First-principles data

crystal & space group & system & functional & remark & result \\
\hline
D019 MoRh3 & P63/mmc & - & hybrid DFT (HSE06) & - & density of states within about 0.4 eV of the Fermi level 0.612 states/eV per atom \\
PtZn3 & C2/m & V_Zn (q = 0) (site 2 of 3), 32-atom cell & BEEF-vdW & - & density of states within about 0.4 eV of the Fermi level 0.308 states/eV per atom \\
Cu4C4N4Se3S & Cm & - & DFT (PBEsol) & - & energy of mixing from CuCNS and CuCNSe in the P63mc structure 2.640 meV/atom; hole mass (harmonic mean over directions) 0.554 m_e \\
Au6Ag5Sn & - & (010) film, about 9 Å thick ({11-20} on the underlying hexagonal axes), with Cu for the outermost Ag & DFT (LDA) & - & density of states within about 0.2 eV of the Fermi level 0.284 states/eV per atom \\
CsYZnTe3 & Cmcm & Ga_Zn, 1 in 6 & hybrid DFT (HSE06) & doubtful: a missing or small moment may come from starting with too little spin, or none & calculated widest gap near the Fermi level 1.606 eV; calculated gap between filled and empty levels 0.000 eV \\
B20 PdAl & - & (110)-oriented surface, 6.9 Å film & DFT (PBEsol) & - & calculated band gap 0.0 eV \\
ordered Cd0.2Zn0.8S0.4Te0.6 & Cm & (010)-oriented surface, 8.3 Å film & DFT (PBEsol) & - & surface energy 0.3 J/m2 \\
Nb2WTiO8 & Cmmm & (010) surface, 10.3 Å film & DFT (PBEsol) & - & surface energy 1.0 J/m2 \\